Computed values

Task: estimate the HSE12+SOC result for the (110) surface of RbAuC2 in P4/mmm (9.5 Å film).
Answer: theoretical smallest direct gap 3.060 eV

Task: estimate the HSE06 hybrid DFT result for the (11-20) surface plane of hexagonal ScYCTe in P6<sub>3</sub>mc, #186 (7.3 Å thick layer).
Answer: theoretical smallest direct gap 2.207 eV

Task: estimate the HSE06 hybrid DFT result for the (100) surface plane of monoclinic Al<sub>2</sub>Ga<sub>3</sub>InN<sub>6</sub> in C2, #5 (14.4 Å thick layer).
Answer: theoretical smallest direct gap 2.858 eV

Task: estimate the HSE06 hybrid DFT result for the (11-20) surface of CaAuP in P63/mmc (6.3 Å film).
Answer: theoretical smallest direct gap 0.724 eV

Q: What does HISS+SOC give for the (100) surface plane of orthorhombic SnLa<sub>2</sub>Se<sub>5</sub> in Pbam, #55 (8.1 Å thick layer)?
A: The theoretical smallest direct gap is 1.235 eV.

Q: What does r2SCAN+D4 give for the (010) surface plane of monoclinic Al<sub>5</sub>NAs<sub>4</sub> in Cm, #8 (5.8 Å thick layer)?
A: The theoretical smallest direct gap is 0.855 eV.

Q: What does HSE06 hybrid DFT give for the (010) surface plane of monoclinic Tl<sub>5</sub>F<sub>3</sub>Br<sub>2</sub> in C2/m, #12 (6.4 Å thick layer)?
A: The theoretical smallest direct gap is 3.197 eV.

Task: estimate the HSE06 hybrid DFT result for the (101) surface plane of tetragonal Zr<sub>2</sub>La<sub>2</sub>O<sub>5</sub>Te<sub>2</sub> in I4/mmm, #139 (12.2 Å thick layer).
Answer: theoretical smallest direct gap 1.578 eV

Task: estimate the HISS result for hexagonal CaO in P6<sub>3</sub>/mmc, #194.
Answer: theoretical smallest direct gap 5.330 eV
In experiments on CaO (NaCl type, Fm-3m), the smallest direct gap is 6.88 eV (single crystal, 2 K, direct gap at X point).

Q: What does HSE06 hybrid DFT give for Rb3K2AgSb2 in R-3m?
A: The theoretical smallest direct gap is 1.579 eV.

Q: What does PBEsol+D3 give for the (11-20) surface plane of trigonal SnCdPbS<sub>3</sub> in P3m1, #156 (8.1 Å thick layer)?
A: The theoretical smallest direct gap is 1.592 eV.

Q: What does sX-LDA give for the (110) surface plane of monoclinic Rb<sub>2</sub>Te<sub>5</sub> in C2/m, #12 (20.2 Å thick layer)?
A: The theoretical smallest direct gap is 1.150 eV.

Task: estimate the HSEsol result for a (11-20)-oriented slab of HgCd<sub>2</sub>MgTe<sub>4</sub> (slab thickness of about 9 Å).
Answer: theoretical smallest direct gap 2.053 eV

Q: What does r2SCAN meta-GGA give for Mo2SSe2Te in C2/m?
A: The theoretical smallest direct gap is 1.378 eV.

Task: estimate the HISS result for the (100) surface of Mg2Zn3S5 in Imm2 (7.7 Å film).
Answer: theoretical smallest direct gap 4.433 eV

Q: What does DFT (PBEsol) give for the (010) surface of SrCa3Ge2 in Pmc21 (9.0 Å film)?
A: The theoretical smallest direct gap is 0.174 eV.

Task: estimate the DFT (PBEsol) result for the (11-20) surface of Li2BaCaP2 in P-3m1 (11.0 Å film).
Answer: theoretical smallest direct gap 1.006 eV

Task: estimate the HSE12s result for the (11-20) surface plane of rhombohedral LaNa<sub>3</sub>Cl<sub>6</sub> in R-3, #148 (10.5 Å thick layer).
Answer: theoretical smallest direct gap 5.772 eV

Task: estimate the HSE06 hybrid DFT result for the (010) surface plane of monoclinic In<sub>2</sub>AgTe<sub>3</sub>I in Cm, #8 (8.9 Å thick layer).
Answer: theoretical smallest direct gap 1.413 eV

Task: estimate the AM05 result for BaLaCuS3 in P21/m.
Answer: theoretical smallest direct gap 0.854 eV

Q: What does BEEF-vdW give for the (010) surface of BaZnP in C2/m (12.5 Å film) (remark: doubtful: the gap is so narrow that the bands may be crossed or inverted)?
A: The theoretical smallest direct gap is 0.139 eV.

Q: What does HSE06+D3 give for trigonal PbCa<sub>2</sub>I<sub>6</sub> in P-31m, #162?
A: The theoretical smallest direct gap is 4.111 eV and the hole mass (harmonic mean over directions) is 2.122 m_e.

Q: What does PBEsol+D3(BJ) give for the (100) surface plane of monoclinic Al<sub>6</sub>P<sub>5</sub>Sb in C2, #5 (17.7 Å thick layer)?
A: The theoretical smallest direct gap is 0.756 eV.

Q: What does GW (G0W0@r2SCAN) give for a freestanding sheet of monoclinic MoWS<sub>2</sub>Te<sub>2</sub> in P2/m, #10 (3-layer stack)?
A: The theoretical smallest direct gap is 1.806 eV.